Relaxed structures from a DFT study of interstitial H near the interface of amorphous SiO2 on β-Ga2O3(-201)

They can include metastable forms and reference structures, such as a clean host or a free molecule. Learned potentials proposed many of the starting structures, and made any amorphous part.

A periodic cell (Ga60HO156Si33, charge -1), relaxed in r2SCAN:
250
Lattice="10.5862 0 0 0.3246 10.5813 0 0 0 27.0751" pbc="T T T"
Ga 4.105 6.85 0.283
Ga 8.023 0.574 0.368
Ga 10.252 2.883 0.611
Ga 1.766 4.758 0.656
O 9.803 1.086 0.82
O 3.525 5.166 0.786
O 8.07 9.369 0.84
O 5.844 7.151 0.867
O 8.987 6.536 1.033
O 1.421 3.022 1.08
O 2.104 0.323 1.206
O 10.788 8.868 1.234
Ga 6.401 8.814 1.293
O 6.961 1.593 1.435
O 4.084 2.412 1.402
O 6.303 4.434 1.439
O 3.067 8.001 1.387
O 9.075 3.849 1.571
O 5.188 10.109 1.555
O 0.848 5.975 1.658
Ga 5.275 1.261 2.228
Ga 4.546 4.108 2.181
Ga 9.073 8.404 2.208
Ga 0.177 0.062 2.268
Ga 7.458 3.215 2.328
Ga 6.601 6.07 2.294
Ga 2.461 2.101 2.384
Ga 1.505 7.528 2.433
Ga 9.713 5.446 2.537
Ga 3.562 9.592 2.451
O 7.24 7.994 2.931
O 9.522 10.018 3.212
O 0.807 1.514 3.305
O 1.727 9.306 3.32
O 3.52 0.758 3.434
O 5.776 2.826 3.433
O 2.99 3.676 3.373
O 7.959 5.29 3.435
O 5.087 5.662 3.358
O 10.066 7.263 3.403
O 8.553 2.241 3.661
O 0.153 4.367 3.726
O 4.592 8.516 3.692
O 2.342 6.515 3.785
O 6.338 0.109 3.853
Ga 8.165 0.554 4.237
Ga 10.251 2.675 4.215
Ga 1.862 4.802 4.253
Ga 4.065 6.85 4.277
Ga 6.287 8.85 4.337
H 5.854 0.613 4.608
Ga 5.582 3.11 5.244
Ga 1.531 9.415 5.228
Ga 3.376 0.937 5.289
Ga 7.771 5.232 5.293
Ga 9.928 7.323 5.282
O 5.153 1.335 5.754
O 3.214 9.836 5.842
O 7.273 3.551 5.857
O 9.46 5.648 5.897
O 1.026 7.762 5.861
O 0.032 0.043 5.997
O 6.567 6.439 6.002
O 8.706 8.52 5.988
O 7.891 0.715 6.083
O 2.257 2.147 6.084
O 10.09 2.814 6.085
O 4.425 4.249 6.081
O 1.677 4.911 6.111
O 3.846 7.023 6.118
O 6.007 9.167 6.133
Ga 0.689 1.556 7.095
Ga 8.295 2.463 7.086
Ga 2.881 3.672 7.14
Ga 10.502 4.544 7.12
Ga 5.048 5.791 7.116
Ga 2.077 6.666 7.095
Ga 7.198 7.919 7.143
Ga 4.227 8.8 7.13
Ga 9.392 10.033 7.07
Ga 6.093 0.35 7.194
O 9.499 1.212 8.099
O 3.277 5.409 8.133
O 5.444 7.541 8.117
O 2.686 8.196 8.129
O 7.621 9.671 8.122
O 4.839 10.366 8.133
O 6.761 1.881 8.18
O 1.104 3.307 8.171
O 8.949 3.939 8.19
O 0.542 6.069 8.153
O 1.693 0.487 8.337
O 6.094 4.722 8.333
O 8.246 6.808 8.315
O 10.412 8.944 8.271
O 3.924 2.603 8.37
Ga 9.941 7.268 8.85
Ga 7.774 5.138 8.936
Ga 1.514 9.388 8.88
Ga 3.362 0.951 9
Ga 5.589 3.07 8.995
Ga 9.335 1.362 9.94
Ga 0.941 3.429 10.048
Ga 3.116 5.529 9.984
Ga 5.261 7.675 9.974
Ga 7.43 9.823 9.991
O 6.983 8.094 10.44
O 9.152 10.265 10.444
O 4.808 5.974 10.5
O 0.403 1.777 10.62
O 2.623 3.883 10.637
O 9.811 7.312 10.71
O 4.184 8.929 10.707
O 1.315 9.431 10.72
O 3.143 1.155 10.817
O 7.644 5.2 10.818
O 2.024 6.776 10.787
O 5.972 0.368 10.859
O 5.591 3.239 10.858
O 10.347 4.578 10.959
O 8.3 2.295 11.302
Ga 7.975 7.041 11.632
Ga 10.216 9.179 11.629
Ga 0.489 6.184 11.703
Ga 5.735 4.931 11.821
Ga 2.689 8.38 11.756
Ga 1.482 0.704 11.929
Ga 6.413 1.846 12.011
Ga 3.545 2.801 12.025
Ga 8.765 4.139 12.014
Ga 4.661 10.457 11.981
O 8.645 8.652 12.497
O 10.382 0.163 12.687
O 6.364 6.478 12.665
O 2.936 10.008 12.719
O 4.753 1.59 12.826
Ga 9.12 1.409 12.931
O 4.2 4.418 12.87
O 0.689 7.859 12.851
O 1.932 2.308 12.964
O 1.406 5.164 13.043
O 8.96 5.954 12.982
O 3.64 7.297 13.025
O 6.967 3.696 13.203
O 5.691 9.384 13.222
O 7.477 0.754 13.392
O 9.677 3.103 13.386
Ga 3.088 5.687 13.58
Ga 7.474 9.521 13.57
Ga 5.375 7.643 13.73
Ga 0.837 3.537 13.755
Si 8.4 6.583 14.45
Si 0.549 7.883 14.479
O 7.374 7.857 14.569
Si 6.979 3.877 14.851
O 0.869 9.382 14.96
O 1.659 6.87 15.088
O 9.77 7.23 15.078
O 7.783 5.263 15.203
O 4.815 7.243 15.418
O 5.49 3.967 15.528
O 0.736 4.189 15.477
O 9.234 0.373 15.642
O 7.652 2.564 15.552
O 3.136 5.156 15.678
Si 1.501 5.5 15.964
Si 0.471 10.438 16.101
O 1.116 1.154 16.307
Si 8.084 1.265 16.395
O 3.22 2.78 16.444
Si 4.163 4.087 16.416
Si 4.832 8.043 16.771
O 6.823 0.367 16.896
O 3.889 9.391 16.852
O 6.355 8.491 17.175
Si 2.084 2.015 17.305
O 0.952 5.943 17.396
O 0.512 9.55 17.444
O 8.881 1.706 17.727
O 4.464 4.564 17.945
O 4.218 7.147 17.998
Si 6.727 9.814 18.011
O 2.965 1.059 18.245
O 8.075 4.144 18.17
O 1.262 2.971 18.335
Si 3.788 10.124 18.306
O 9.117 6.439 18.68
Si 4.848 5.908 18.8
O 6.45 6.133 18.791
Si 10.739 6.283 18.758
O 5.343 10.164 18.842
Si 8.416 2.73 18.863
Si 0.991 9.209 18.947
O 7.981 9.557 19.019
Si 7.878 5.473 19.079
O 2.581 9.425 19.162
O 0.721 7.668 19.318
O 7.041 2.212 19.562
Si 0.582 3.461 19.733
O 0.492 5.073 19.758
O 10.557 10.12 19.836
O 9.677 2.841 19.865
O 4.288 5.893 20.317
Si 9.006 9.82 20.257
O 7.877 4.991 20.624
O 8.129 0.485 21.101
Si 6.947 1.567 21.057
O 1.365 3.075 21.068
O 5.516 0.862 21.308
O 9.097 8.573 21.289
O 3.334 10.287 21.703
Si 4.385 5.599 21.923
Si 7.295 4.369 22.009
O 3.551 2.321 22.082
O 7.326 2.751 22.083
Si 4.136 0.836 22.15
O 5.729 4.732 22.16
Si 2.34 3.346 22.322
O 3.025 4.809 22.334
O 0.894 8.798 22.506
Si 9.832 8.674 22.742
Si 2.17 9.791 22.791
O 4.512 6.9 22.879
O 8.275 4.938 23.148
O 1.189 0.605 23.239
O 9.332 7.36 23.547
O 9.293 10.028 23.468
O 4.493 0.586 23.706
O 1.516 3.091 23.717
O 3.061 9.213 24.004
Si 8.276 6.242 24.109
O 6.738 6.666 24.2
Si 5.231 7.218 24.334
Si 0.957 1.712 24.376
O 5.552 8.807 24.539
Si 4.407 9.913 24.625
O 9.964 1.609 24.728
Si 9.028 0.252 24.873
O 4.299 6.737 25.542
O 7.708 0.726 25.639
O 8.707 5.822 25.587
O 1.731 1.377 25.768
O 9.977 9.695 25.86
O 4.125 10.422 26.134
O 0.241 7.22 26.26
O 1.843 9.34 26.316
Si 2.294 0.134 26.664
O 10.707 4.63 26.669
Si 9.798 6.036 26.742
Si 0.4 8.764 26.665

A periodic cell (Ga60HO156Si33, charge +1), relaxed in HSE06:
250
Lattice="10.5862 0 0 0.3246 10.5813 0 0 0 27.0751" pbc="T T T"
Ga 4.09 6.831 0.295
Ga 7.979 0.604 0.35
Ga 10.243 2.9 0.646
Ga 1.742 4.769 0.679
O 9.748 1.124 0.873
O 3.49 5.175 0.858
O 5.798 7.181 0.933
O 8.025 9.411 0.892
O 1.397 3.044 1.135
O 8.97 6.576 1.058
O 2.063 0.344 1.219
Ga 6.358 8.847 1.302
O 10.739 8.914 1.271
O 6.931 1.641 1.412
O 3.016 8.004 1.377
O 4.098 2.391 1.479
O 6.274 4.498 1.48
O 5.12 10.112 1.536
O 9.048 3.881 1.569
O 0.82 5.982 1.685
Ga 4.537 4.097 2.217
Ga 9.018 8.439 2.227
Ga 0.105 0.076 2.304
Ga 5.295 1.226 2.319
Ga 7.418 3.246 2.28
Ga 2.454 2.091 2.399
Ga 6.555 6.12 2.359
Ga 1.48 7.542 2.419
Ga 3.487 9.623 2.393
Ga 9.684 5.457 2.519
O 7.18 8.03 2.991
O 0.758 1.521 3.321
O 1.675 9.315 3.338
O 9.465 10.029 3.305
O 2.971 3.666 3.404
O 5.058 5.686 3.412
O 10.048 7.285 3.402
O 3.459 0.747 3.46
O 5.775 2.881 3.453
O 7.954 5.362 3.463
O 6.323 0.132 3.643
O 8.523 2.313 3.648
O 10.708 4.391 3.746
O 4.474 8.542 3.676
O 2.294 6.524 3.798
Ga 7.987 0.664 4.137
Ga 10.22 2.693 4.212
Ga 1.847 4.797 4.244
Ga 6.11 9.08 4.221
Ga 4.014 6.872 4.277
H 8.616 8.929 5.08
Ga 10.106 7.164 5.236
Ga 1.556 9.43 5.236
Ga 3.42 0.941 5.3
Ga 5.598 3.078 5.26
Ga 7.775 5.228 5.299
O 3.236 9.839 5.848
O 5.107 1.401 5.863
O 7.291 3.548 5.855
O 9.475 5.615 5.909
O 1.088 7.763 5.872
O 8.851 8.47 5.894
O 0.077 0.034 6.05
O 7.915 0.67 6.034
O 2.275 2.142 6.09
O 10.099 2.795 6.085
O 4.447 4.244 6.089
O 1.689 4.905 6.108
O 6.6 6.413 6.058
O 3.867 7.023 6.122
O 6.078 9.145 6.059
Ga 6.11 0.357 7.105
Ga 0.733 1.567 7.096
Ga 8.307 2.48 7.082
Ga 2.913 3.658 7.133
Ga 10.529 4.523 7.136
Ga 5.055 5.767 7.108
Ga 2.112 6.648 7.119
Ga 4.217 8.802 7.137
Ga 9.438 10.132 7.139
Ga 7.117 7.901 7.183
O 7.656 9.643 8.049
O 9.502 1.238 8.114
O 6.788 1.868 8.143
O 3.288 5.399 8.134
O 0.544 6.08 8.121
O 5.429 7.551 8.115
O 2.687 8.197 8.12
O 4.879 10.347 8.098
O 1.116 3.304 8.17
O 8.956 3.957 8.168
O 10.428 8.933 8.223
O 1.727 0.476 8.324
O 6.119 4.714 8.316
O 8.278 6.822 8.251
O 3.946 2.597 8.379
Ga 9.959 7.272 8.847
Ga 7.789 5.16 8.914
Ga 1.522 9.389 8.872
Ga 3.402 0.934 8.984
Ga 5.62 3.058 8.972
Ga 9.36 1.338 9.976
Ga 3.14 5.51 9.999
Ga 5.27 7.657 9.996
Ga 7.446 9.801 9.952
Ga 0.969 3.416 10.058
O 7.011 8.068 10.364
O 9.175 10.224 10.363
O 4.838 5.947 10.466
O 0.439 1.757 10.574
O 2.652 3.859 10.613
O 9.832 7.296 10.685
O 4.185 8.912 10.686
O 1.316 9.402 10.694
O 5.993 0.355 10.796
O 3.161 1.129 10.791
O 5.66 3.234 10.819
O 7.69 5.205 10.777
O 2.034 6.758 10.764
O 10.373 4.565 10.939
O 8.331 2.28 11.281
Ga 7.98 7.033 11.614
Ga 10.226 9.166 11.613
Ga 0.507 6.173 11.704
Ga 5.748 4.908 11.822
Ga 2.696 8.359 11.752
Ga 1.493 0.698 11.919
Ga 6.436 1.825 11.961
Ga 3.546 2.793 12.035
Ga 8.779 4.135 11.998
Ga 4.663 10.446 11.957
O 8.632 8.659 12.431
O 10.373 0.172 12.624
O 6.367 6.485 12.607
O 2.938 9.997 12.685
O 4.775 1.58 12.767
O 4.201 4.415 12.834
O 0.693 7.859 12.833
O 1.93 2.304 12.931
O 8.972 5.952 12.947
Ga 9.128 1.406 12.985
O 1.437 5.149 13.016
O 3.658 7.269 12.996
O 6.986 3.704 13.167
O 5.704 9.365 13.161
O 7.479 0.736 13.336
O 9.7 3.101 13.353
Ga 7.475 9.508 13.537
Ga 3.104 5.68 13.617
Ga 5.385 7.636 13.718
Ga 0.853 3.541 13.752
Si 8.416 6.575 14.423
O 7.389 7.849 14.51
Si 0.557 7.89 14.469
Si 6.984 3.875 14.828
O 0.855 9.39 14.943
O 9.775 7.231 15.041
O 1.661 6.863 15.056
O 7.794 5.259 15.16
O 4.831 7.253 15.399
O 7.649 2.553 15.504
O 5.494 3.982 15.489
O 0.752 4.197 15.452
O 9.266 0.428 15.604
O 3.146 5.165 15.641
Si 1.507 5.504 15.956
Si 0.488 10.458 16.096
O 1.154 1.154 16.288
Si 8.102 1.283 16.391
O 3.231 2.81 16.424
Si 4.183 4.105 16.408
Si 4.859 8.045 16.762
O 3.907 9.38 16.833
O 6.864 0.359 16.883
O 6.385 8.497 17.133
Si 2.121 2.015 17.295
O 0.95 5.948 17.373
O 0.502 9.575 17.433
O 8.898 1.747 17.702
O 4.494 4.593 17.922
O 4.258 7.155 17.993
Si 6.751 9.805 17.997
O 3.033 1.067 18.199
O 8.08 4.157 18.187
O 1.297 2.953 18.329
Si 3.81 10.121 18.283
O 9.147 6.427 18.712
Si 4.875 5.921 18.813
O 6.474 6.142 18.823
Si 10.766 6.281 18.761
O 5.363 10.14 18.817
Si 8.44 2.744 18.868
Si 0.991 9.223 18.934
O 7.99 9.542 19.013
Si 7.898 5.476 19.111
O 2.578 9.465 19.132
O 0.754 7.674 19.285
O 7.075 2.205 19.561
Si 0.622 3.456 19.725
O 0.555 5.068 19.738
O 9.713 2.85 19.85
O 10.544 10.104 19.832
O 4.299 5.899 20.324
Si 8.997 9.807 20.263
O 7.897 4.981 20.649
O 8.096 0.457 21.112
Si 6.938 1.564 21.052
O 1.407 3.061 21.056
O 5.483 0.9 21.277
O 9.095 8.567 21.302
O 3.309 10.296 21.731
Si 4.387 5.596 21.931
Si 7.293 4.359 22.021
O 7.32 2.742 22.084
Si 4.136 0.824 22.167
O 3.535 2.3 22.204
O 5.732 4.735 22.162
Si 2.333 3.346 22.34
O 3.029 4.802 22.337
O 0.878 8.807 22.536
Si 9.819 8.665 22.753
Si 2.156 9.793 22.816
O 4.507 6.879 22.919
O 8.255 4.928 23.178
O 1.184 0.598 23.305
O 9.275 10.01 23.497
O 9.314 7.356 23.565
O 4.569 0.496 23.689
O 1.456 3.113 23.713
O 3.049 9.202 24.023
Si 8.26 6.238 24.121
O 6.727 6.662 24.249
Si 0.912 1.74 24.383
Si 5.208 7.176 24.38
Si 4.39 9.896 24.644
O 9.92 1.617 24.737
O 5.496 8.752 24.692
Si 8.987 0.263 24.873
O 7.669 0.749 25.64
O 8.706 5.832 25.607
O 4.281 6.645 25.579
O 1.648 1.45 25.817
O 9.902 9.732 25.923
O 4.061 10.492 26.117
O 0.224 7.256 26.316
O 1.783 9.398 26.335
Si 2.242 0.191 26.658
O 10.69 4.65 26.714
Si 0.352 8.808 26.69
Si 9.78 6.064 26.759

A periodic cell (Ga60HO156Si33, charge +1), relaxed in HSE06:
250
Lattice="10.5862 0 0 0.3246 10.5813 0 0 0 27.0751" pbc="T T T"
Ga 8.042 0.578 0.23
Ga 4.137 6.848 0.271
Ga 10.262 2.925 0.656
Ga 1.769 4.776 0.673
O 9.771 1.145 0.831
O 3.518 5.191 0.823
O 5.844 7.204 0.906
O 8.043 9.437 0.892
O 9.013 6.589 1.046
O 1.434 3.04 1.101
O 2.082 0.314 1.203
O 10.838 8.841 1.209
Ga 6.382 8.862 1.348
O 3.101 8.02 1.382
O 4.131 2.404 1.502
O 6.278 4.498 1.472
O 7.106 1.524 1.581
O 9.068 3.915 1.566
O 5.18 10.163 1.595
O 0.858 5.987 1.693
Ga 0.289 0.036 2.203
Ga 4.535 4.135 2.214
Ga 9.102 8.363 2.151
Ga 6.558 6.148 2.346
Ga 2.465 2.138 2.422
Ga 7.459 3.414 2.428
Ga 1.559 7.539 2.406
Ga 5.245 1.257 2.466
Ga 3.577 9.603 2.464
Ga 9.733 5.465 2.566
O 7.235 8.023 2.965
Ga 8.019 0.702 3.069
O 9.605 10.015 3.077
O 0.791 1.517 3.285
O 1.748 9.307 3.324
O 2.974 3.715 3.389
O 7.92 5.266 3.448
O 5.067 5.705 3.386
O 10.013 7.258 3.424
O 3.502 0.781 3.489
O 5.793 2.887 3.488
O 8.535 2.318 3.683
O 0.148 4.341 3.735
O 4.619 8.553 3.7
O 6.436 0.155 3.777
O 2.348 6.544 3.791
Ga 10.244 2.64 4.254
Ga 1.841 4.838 4.26
Ga 4.064 6.904 4.301
Ga 6.289 9.049 4.324
Ga 1.509 9.437 5.244
H 7.411 0.712 5.301
Ga 5.571 3.085 5.316
Ga 7.744 5.241 5.328
Ga 9.896 7.345 5.297
Ga 3.391 0.948 5.359
O 1 7.78 5.834
O 3.191 9.842 5.839
O 5.074 1.413 5.918
O 7.261 3.565 5.884
O 9.442 5.659 5.872
O 0.007 0.051 6.017
O 6.549 6.44 6.023
O 8.68 8.537 5.998
O 2.219 2.155 6.092
O 10.064 2.82 6.101
O 4.408 4.267 6.096
O 1.658 4.929 6.11
O 3.826 7.04 6.126
O 5.99 9.179 6.124
O 7.757 0.766 6.203
Ga 0.653 1.576 7.114
Ga 2.858 3.685 7.146
Ga 10.481 4.564 7.121
Ga 5.019 5.805 7.13
Ga 2.049 6.682 7.1
Ga 7.158 7.946 7.147
Ga 4.201 8.808 7.137
Ga 9.362 10.036 7.051
Ga 8.248 2.516 7.153
Ga 6.024 0.395 7.271
O 9.437 1.23 8.098
O 3.241 5.426 8.137
O 0.498 6.105 8.114
O 5.41 7.557 8.117
O 2.639 8.221 8.099
O 7.574 9.686 8.131
O 4.777 10.37 8.145
O 6.724 1.927 8.246
O 1.067 3.33 8.174
O 8.92 3.993 8.179
O 10.384 8.954 8.248
O 1.657 0.496 8.329
O 6.072 4.739 8.332
O 8.225 6.826 8.291
O 3.884 2.624 8.392
Ga 7.74 5.177 8.945
Ga 9.909 7.29 8.854
Ga 1.477 9.399 8.88
Ga 3.314 0.972 9.01
Ga 5.54 3.11 9.025
Ga 9.32 1.334 9.96
Ga 3.099 5.526 10.002
Ga 5.242 7.663 9.99
Ga 7.417 9.8 10.013
Ga 0.925 3.429 10.063
O 6.97 8.069 10.414
O 9.145 10.235 10.411
O 4.796 5.958 10.485
O 0.391 1.768 10.579
O 2.608 3.876 10.623
O 9.796 7.304 10.699
O 4.162 8.915 10.701
O 1.291 9.413 10.706
O 5.957 0.359 10.848
O 3.115 1.151 10.814
O 7.639 5.202 10.805
O 1.998 6.771 10.773
O 5.584 3.251 10.868
O 10.33 4.577 10.946
O 8.291 2.282 11.285
Ga 7.948 7.036 11.642
Ga 10.202 9.17 11.634
Ga 0.47 6.181 11.707
Ga 5.699 4.927 11.85
Ga 2.672 8.369 11.757
Ga 1.463 0.707 11.933
Ga 6.397 1.837 12.003
Ga 8.743 4.135 12.007
Ga 4.64 10.45 11.982
Ga 3.514 2.806 12.05
O 8.608 8.661 12.459
O 10.354 0.175 12.648
O 6.337 6.481 12.646
O 2.912 10.003 12.697
O 4.732 1.587 12.8
O 0.664 7.859 12.844
O 1.895 2.312 12.942
O 4.158 4.426 12.864
Ga 9.097 1.409 12.961
O 1.394 5.156 13.023
O 8.941 5.953 12.965
O 3.625 7.281 13.013
O 6.956 3.692 13.187
O 5.676 9.372 13.199
O 7.456 0.741 13.361
O 9.664 3.103 13.358
Ga 3.058 5.695 13.625
Ga 7.452 9.511 13.563
Ga 5.352 7.641 13.735
Ga 0.815 3.546 13.757
Si 8.391 6.575 14.443
Si 0.534 7.88 14.479
O 7.37 7.851 14.539
Si 6.969 3.868 14.845
O 0.845 9.378 14.954
O 1.643 6.851 15.06
O 9.757 7.221 15.06
O 7.775 5.253 15.179
O 4.812 7.247 15.419
O 7.638 2.55 15.529
O 5.479 3.972 15.504
O 0.728 4.19 15.464
O 9.249 0.405 15.623
O 3.125 5.156 15.66
Si 1.489 5.494 15.966
Si 0.475 10.445 16.104
O 1.138 1.143 16.3
Si 8.094 1.273 16.402
O 3.219 2.793 16.43
Si 4.165 4.094 16.413
Si 4.848 8.04 16.779
O 6.853 0.356 16.902
O 3.901 9.377 16.851
O 6.374 8.491 17.157
Si 2.107 2.005 17.3
O 0.939 5.945 17.383
O 0.504 9.558 17.44
O 8.899 1.73 17.713
O 4.479 4.578 17.929
O 4.25 7.147 18.01
Si 6.742 9.802 18.013
O 3.012 1.06 18.217
O 8.08 4.14 18.197
O 1.286 2.953 18.331
Si 3.804 10.119 18.298
O 9.137 6.421 18.717
Si 4.871 5.904 18.811
O 6.47 6.123 18.819
Si 10.756 6.276 18.768
O 5.356 10.144 18.834
Si 8.443 2.727 18.875
Si 0.994 9.21 18.939
O 7.984 9.539 19.03
Si 7.894 5.462 19.111
O 2.579 9.45 19.149
O 0.747 7.665 19.3
O 7.085 2.18 19.578
Si 0.616 3.453 19.727
O 0.54 5.063 19.748
O 10.552 10.099 19.836
O 9.711 2.837 19.862
O 4.311 5.873 20.328
Si 9.009 9.791 20.265
O 7.896 4.971 20.652
O 8.126 0.435 21.136
Si 6.966 1.539 21.067
O 1.404 3.064 21.058
O 5.525 0.854 21.307
O 9.123 8.534 21.289
O 3.356 10.263 21.72
Si 4.409 5.579 21.929
Si 7.308 4.337 22.023
O 3.559 2.29 22.125
O 7.339 2.722 22.096
Si 4.158 0.814 22.159
O 5.748 4.713 22.179
Si 2.362 3.334 22.318
O 3.051 4.79 22.347
O 0.931 8.759 22.51
Si 9.874 8.614 22.723
Si 2.202 9.755 22.796
O 4.536 6.875 22.899
O 8.281 4.896 23.178
O 1.219 0.557 23.279
O 9.37 7.312 23.548
O 9.348 9.961 23.477
O 4.533 0.542 23.711
O 1.516 3.077 23.705
O 3.09 9.176 24.013
Si 8.294 6.213 24.105
O 6.769 6.667 24.212
Si 5.256 7.191 24.342
Si 0.976 1.702 24.362
O 5.56 8.774 24.613
Si 4.423 9.888 24.63
O 9.981 1.587 24.716
Si 9.046 0.242 24.824
O 7.7 0.75 25.55
O 8.709 5.811 25.605
O 4.334 6.686 25.558
O 1.722 1.406 25.788
O 9.917 9.736 25.938
O 4.117 10.423 26.137
O 0.239 7.228 26.244
O 1.818 9.371 26.277
Si 2.29 0.148 26.642
Si 0.396 8.771 26.636
O 10.714 4.65 26.711
Si 9.798 6.053 26.74
